SevenNet-l3i5 (machine-learned potential) gives Na2TeO4 in Fddd a bulk modulus B of 29 GPa.
SevenNet-l3i5 (machine-learned potential) gives Al2Mo4CN in P-3m1 a bulk modulus B of 178 GPa.
PET-OMat-S (machine-learned potential) gives NiIrSi in P6_3/mmc a bulk modulus B of 248 GPa.
PET-MAD-S 1.6 (machine-learned potential) predicts that VZrSi2 in Pmmm has a bulk modulus B of 129 GPa.